Calculated properties

## CsRbRuO4 [P21/m]
r²SCAN results
electron density-of-states effective mass: 16 m0
electron effective density of states (Nc) at room temperature: 1.6e+21 per cm³
gap to the next-higher conduction band in the same spin channel: 0.01 eV
hole DOS effective mass: 23 m0
VB effective density of states at room temperature: 2.8e+21 per cm³
separation of the two highest valence bands in the VBM spin channel: 0.00 eV

## KPbNiF6 [#149]
r²SCAN+U results
electron density-of-states effective mass: 3.0 m0
electron effective density of states (Nc) at room temperature: 1.3e+20 per cm³
gap to the next-higher conduction band in the same spin channel: 3.74 eV
hole eff. mass: 7.4 m0
hole DOS effective mass: 12 m0
VB effective density of states at room temperature: 1e+21 per cm³

## K2CuVSe4 [#70]
r²SCAN+rVV10 results
electron density-of-states effective mass: 4.0 m0
electron effective density of states (Nc) at room temperature: 2e+20 per cm³
energy separation to the next conduction band: 0.00 eV
hole eff. mass: 1.5 m0
hole DOS effective mass: 3.4 m0
VB effective density of states at room temperature: 1.6e+20 per cm³

## NdCuW2O8 [#2]
r²SCAN results
electron density-of-states effective mass: 2.8 m0
electron effective density of states (Nc) at room temperature: 1.2e+20 per cm³
energy separation to the next conduction band: 0.53 eV
hole eff. mass: 4.3 m0
hole DOS effective mass: 4.1 m0
VB effective density of states at room temperature: 2.1e+20 per cm³

## SrU(BO3)2 [#148]
r²SCAN+U results
electron density-of-states effective mass: 10 m0
electron effective density of states (Nc) at room temperature: 7.9e+20 per cm³
gap to the next-higher conduction band in the same spin channel: 0.02 eV
spin splitting between the conduction band edges: 0.81 eV
hole DOS effective mass: 23 m0
VB effective density of states at room temperature: 2.7e+21 per cm³

## KYP2O6 [#15]
r²SCAN results
electron density-of-states effective mass: 1.2 m0
electron effective density of states (Nc) at room temperature: 3.2e+19 per cm³
energy separation to the next conduction band: 0.52 eV
hole eff. mass: 4.0 m0
hole DOS effective mass: 5.8 m0
VB effective density of states at room temperature: 3.5e+20 per cm³

## Ce7FeBr12 [#148]
r²SCAN+rVV10 results
electron density-of-states effective mass: 4.3 m0
electron effective density of states (Nc) at room temperature: 2.2e+20 per cm³
gap to the next-higher conduction band in the same spin channel: 0.00 eV
hole eff. mass: 5.9 m0
hole DOS effective mass: 7.0 m0
VB effective density of states at room temperature: 4.7e+20 per cm³

## RaScF5 [#63]
r²SCAN results
electron density-of-states effective mass: 10 m0
electron effective density of states (Nc) at room temperature: 8.2e+20 per cm³
energy separation to the next conduction band: 0.16 eV
hole eff. mass: 2.2 m0
hole DOS effective mass: 5.1 m0
VB effective density of states at room temperature: 2.9e+20 per cm³

## Fr3H2Br [#164]
r²SCAN+rVV10 results
electron density-of-states effective mass: 0.44 m0
electron effective density of states (Nc) at room temperature: 7.2e+18 per cm³
energy separation to the next conduction band: 1.25 eV
hole eff. mass: 1.6 m0
hole DOS effective mass: 3.0 m0
VB effective density of states at room temperature: 1.3e+20 per cm³

## TlScCr2O8 [#164]
r²SCAN results
electron density-of-states effective mass: 5.9 m0
electron effective density of states (Nc) at room temperature: 3.6e+20 per cm³
energy separation to the next conduction band: 0.00 eV
hole eff. mass: 2.9 m0
hole DOS effective mass: 4.9 m0
VB effective density of states at room temperature: 2.7e+20 per cm³

## Sr2CuReO6 [C2/m]
r²SCAN results
electron density-of-states effective mass: 2.0 m0
electron effective density of states (Nc) at room temperature: 7.3e+19 per cm³
energy separation to the next conduction band: 0.01 eV
hole eff. mass: 1.1 m0
hole DOS effective mass: 5.4 m0
VB effective density of states at room temperature: 3.1e+20 per cm³

## GaI3 [P21/c]
r²SCAN+rVV10 results
electron density-of-states effective mass: 4.0 m0
electron effective density of states (Nc) at room temperature: 2e+20 per cm³
energy separation to the next conduction band: 0.00 eV
hole eff. mass: 2.2 m0
hole DOS effective mass: 7.4 m0
VB effective density of states at room temperature: 5.1e+20 per cm³

## PdIrF6 [#163]
r²SCAN results
electron density-of-states effective mass: 12 m0
electron effective density of states (Nc) at room temperature: 9.9e+20 per cm³
gap to the next-higher conduction band in the same spin channel: 0.00 eV
hole eff. mass: 8.7 m0
hole DOS effective mass: 9.6 m0
VB effective density of states at room temperature: 7.4e+20 per cm³

## Pm6IrO12 [#148]
r²SCAN results
electron density-of-states effective mass: 13 m0
electron effective density of states (Nc) at room temperature: 1.2e+21 per cm³
gap to the next-higher conduction band in the same spin channel: 0.01 eV
hole eff. mass: 5.8 m0
hole DOS effective mass: 6.5 m0
VB effective density of states at room temperature: 4.1e+20 per cm³

## Na6PdF8 [Fm-3m]
r²SCAN results
electron density-of-states effective mass: 7.9 m0
electron effective density of states (Nc) at room temperature: 5.6e+20 per cm³
gap to the next-higher conduction band in the same spin channel: 0.00 eV
hole eff. mass: 13 m0
hole DOS effective mass: 10 m0
VB effective density of states at room temperature: 8.1e+20 per cm³

## ZnTa2O6 [#60]
r²SCAN results
electron density-of-states effective mass: 5.3 m0
electron effective density of states (Nc) at room temperature: 3.1e+20 per cm³
energy separation to the next conduction band: 0.00 eV
hole eff. mass: 2.5 m0
hole DOS effective mass: 3.8 m0
VB effective density of states at room temperature: 1.9e+20 per cm³

## CsLiCoBr4 [#11]
r²SCAN+U+rVV10 results
electron density-of-states effective mass: 13 m0
electron effective density of states (Nc) at room temperature: 1.2e+21 per cm³
gap to the next-higher conduction band in the same spin channel: 0.02 eV
hole eff. mass: 1.8 m0
hole DOS effective mass: 4.9 m0
VB effective density of states at room temperature: 2.7e+20 per cm³

## CaHfO3 [#74]
r²SCAN results
electron density-of-states effective mass: 0.75 m0
electron effective density of states (Nc) at room temperature: 1.6e+19 per cm³
energy separation to the next conduction band: 0.43 eV
hole eff. mass: 1.3 m0
hole DOS effective mass: 1.3 m0
VB effective density of states at room temperature: 3.7e+19 per cm³

## C13H22O2 [#9]
r²SCAN+rVV10 results
electron density-of-states effective mass: 7.4 m0
electron effective density of states (Nc) at room temperature: 5e+20 per cm³
energy separation to the next conduction band: 0.00 eV
hole eff. mass: 5.8 m0
hole DOS effective mass: 5.3 m0
VB effective density of states at room temperature: 3e+20 per cm³

## SnP4O12 [#60]
r²SCAN results
electron density-of-states effective mass: 0.81 m0
electron effective density of states (Nc) at room temperature: 1.8e+19 per cm³
energy separation to the next conduction band: 0.42 eV
hole eff. mass: 14 m0
hole DOS effective mass: 8.7 m0
VB effective density of states at room temperature: 6.5e+20 per cm³

## Ba2GeSi3O10 [P21]
r²SCAN results
electron density-of-states effective mass: 0.52 m0
electron effective density of states (Nc) at room temperature: 9.3e+18 per cm³
energy separation to the next conduction band: 0.58 eV
hole eff. mass: 7.3 m0
hole DOS effective mass: 7.9 m0
VB effective density of states at room temperature: 5.6e+20 per cm³

## K2CuCl2F2 [#64]
r²SCAN results
electron density-of-states effective mass: 8.7 m0
electron effective density of states (Nc) at room temperature: 6.4e+20 per cm³
gap to the next-higher conduction band in the same spin channel: 0.00 eV
spin splitting between the conduction band edges: 3.46 eV
hole eff. mass: 5.0 m0
hole DOS effective mass: 12 m0

## La7ScAl8O24 [Pm-3m]
r²SCAN results
electron density-of-states effective mass: 2.5 m0
electron effective density of states (Nc) at room temperature: 9.8e+19 per cm³
energy separation to the next conduction band: 0.00 eV
hole eff. mass: 1.6 m0
hole DOS effective mass: 5.9 m0
VB effective density of states at room temperature: 3.6e+20 per cm³

## RbPSe3 [#152]
r²SCAN+rVV10 results
electron density-of-states effective mass: 0.50 m0
electron effective density of states (Nc) at room temperature: 9e+18 per cm³
energy separation to the next conduction band: 0.25 eV
hole eff. mass: 1.9 m0
hole DOS effective mass: 5.4 m0
VB effective density of states at room temperature: 3.1e+20 per cm³